DFT results

Crystal; Space group; Method; Result
LaAu2Ge3; I4/mmm; r2SCAN; "La 5d projected DOS at the Fermi level (states/eV per La atom) 0.45; La 4f projected DOS at the Fermi level (states/eV per La atom) 0.084; Au 5d projected DOS at the Fermi level (states/eV per Au atom) 0.10; Ge 4s projected DOS at the Fermi level (states/eV per Ge atom) 0.051; Ge 4p projected DOS at the Fermi level (states/eV per Ge atom) 0.29"
PbGdAuTe3; Cmcm, #63; r2SCAN+rVV10; "lead electric field gradient (Vzz) 9.14 ×10²¹ V/m²; quadrupole asymmetry parameter for lead 0.61; gadolinium electric field gradient (Vzz) -6.28 ×10²¹ V/m²; quadrupole asymmetry parameter for gadolinium 0.54; magnitude of e²qQ/h at the Gd site 193 MHz; highest nuclear quadrupole resonance frequency of gadolinium 101 MHz"
BaDy2NiO5; Immm, #71; r2SCAN+U; "magnitude of e²qQ/h at the Ni site 52.0 MHz; highest nuclear quadrupole resonance frequency of nickel 26.0 MHz"
Y2PdSn3; Cm, #8; r2SCAN; Fermi-level density of states 0.59 per eV per atom
Li4Er3TmS8; R-3m, #166; r2SCAN; "basal-plane hole effective mass 2.1 m_e; c-axis hole effective mass 0.45 m_e"
Sr2AgZn3; Fmmm, #69; r2SCAN; "L* 85; color coordinate a* 1; CIE b* -2; CIELAB chroma C* 2"
AgVO2F2; P21/m, #11; r2SCAN shifted to the HSE06 gap; "calculated absorption onset energy minus bandgap 0.10 eV; E_onset (direct absorption, α = 10/μm) 2.97 eV; α_dir(589 nm) 0.00 per μm; ideal solar cell efficiency η (thickness L = 0.5 μm, direct absorption) 9.1 %"
V3SiS6; P63/mcm, #193; r2SCAN; electron effective mass m* 1.40 m_e
Na2CaHfSe4; P2/m, #10; r2SCAN; "average Bader volume of Na 9.7 Å^3; average Bader volume of Ca 13.3 Å^3; average Bader volume of Hf 13.7 Å^3; average Bader volume of Se 37.3 Å^3"
Li2LaPuSe4; P2/m, #10; r2SCAN+rVV10; "energy above the ground-state hull 28 meV atom⁻¹; cohesion energy 4.59 eV per atom; calculated density 5.96 g/cc; ΔEf with SOC -1.833 eV per atom"
NiAu14Sn; Amm2; r2SCAN; "average Bader charge of Ni 0.27 e; average Bader charge of Au -0.08 e; average Bader charge of Sn 0.86 e"
NiCuGaAl; F-43m, #216; r2SCAN; "unscreened plasma energy of the conduction electrons 7.48 eV; lowest plasmon frequency 1.48 eV; width of the transparent window on the high-energy side of the plasmon 0.00 eV; total solar absorptance of an opaque surface 35 %; daylight transmission at 10 nm thickness 17 %; average interband ε₂ between 800 and 2500 nm 3.1"
YZrNi4Ga2; P-6m2, #187; r2SCAN; "yttrium electric field gradient (Vzz) -6.42 ×10²¹ V/m²; quadrupole asymmetry parameter for yttrium 0.00; zirconium electric field gradient (Vzz) -4.04 ×10²¹ V/m²; quadrupole asymmetry parameter for zirconium 0.00; magnitude of e²qQ/h at the Zr site 17.2 MHz; highest nuclear quadrupole resonance frequency of zirconium 5.15 MHz"
Sc4GeCSb; Cmcm, #63; r2SCAN; "Sc 3d projected DOS at the Fermi level (states/eV per Sc atom) 1.08; Ge 4s projected DOS at the Fermi level (states/eV per Ge atom) 0.008; Ge 4p projected DOS at the Fermi level (states/eV per Ge atom) 0.090; C 2p projected DOS at the Fermi level (states/eV per C atom) 0.049; Sb 5s projected DOS at the Fermi level (states/eV per Sb atom) 0.007; Sb 5p projected DOS at the Fermi level (states/eV per Sb atom) 0.048"
B2 HfRu; -; r2SCAN; "ε′(633 nm) 7.6; absorptive part ε2 of the complex permittivity for 633 nm light 25"
ordered Cu3Ge0.25Si0.75; P4/mmm, #123; r2SCAN; (ρλ)_max (worst transport axis) 8.90 ×10⁻¹⁶ Ω m²
Ag8As; I4/mmm, #139; r2SCAN; "intraband plasma frequency 4.86 eV; Fermi velocity vF (rms) 7.42 ×10⁵ m/s; ρλ 16.5 ×10⁻¹⁶ Ω m²; minimum plasma energy ħω_p 4.81 eV; largest principal plasma frequency 4.98 eV; resistivity–mean free path product along the best axis 15.3 ×10⁻¹⁶ Ω m²"
TiPd4Zn2Sn; P4/mmm, #123; r2SCAN; "number of electrons in occupied 5s states per Sn atom 1.4; band center ε_5s − EF of occupied Sn states -8.47 eV; number of electrons in occupied 5p states per Sn atom 3.1; band center ε_5p − EF of occupied Sn states -4.12 eV"
EuGe2I6; C2/m; r2SCAN+rVV10; "absolute local spin moment on Eu including SOC 6.88 μB; net spin magnetic moment including spin–orbit interaction 6.98 μB per formula unit"
TaMoO5; C2/c, #15; r2SCAN+U; "average Bader volume of Ta 9.1 Å^3; average Bader volume of Mo 9.6 Å^3; average Bader volume of O 13.2 Å^3"
CoZrF6; R-3m, #166; r2SCAN+U; "magnitude of e²qQ/h at the Zr site 0.668 MHz; highest nuclear quadrupole resonance frequency of zirconium 0.200 MHz; fluorine electric field gradient (Vzz) 7.33 ×10²¹ V/m²; quadrupole asymmetry parameter for fluorine 0.08"
CrTiVSe4; Cm, #8; r2SCAN; formation energy -1.08 eV per atom
LiCr3O8; C2/m, #12; r2SCAN+SOC; "magnetic anisotropy constant K 0.039 MJ/m³; magnetic anisotropy ΔE 0.034 meV per magnetic atom"
Sr5Ag2Sn; I4/mcm, #140; r2SCAN; V/N 36.2 Å3/atom